Simulation summary

Task: estimate the harmonic transition-state theory on rev-vdW-DF2 result for EtCp–SiH₃ bond scission in adsorbed cyclo[C(CH₂CH₃)(SiH₃)CHCHCHCH] on Ni/Si-terminated NiSi(111) (both fragments adsorbed) (remark: this method missed its lab check on barriers; a much lower path may exist; only an estimate, as no saddle converged).
Answer: log10 of the forward rate constant in s⁻¹ (200 °C) -0.7, log10 of the forward rate constant in s⁻¹ (300 °C) 2.2, log10 of the forward rate constant in s⁻¹ (400 °C) 4.2, log10 of the backward rate constant in s⁻¹ (300 °C, per site at unit coverages) -9.3 and log10 of the reaction probability per collision from the gas (300 °C) -2.3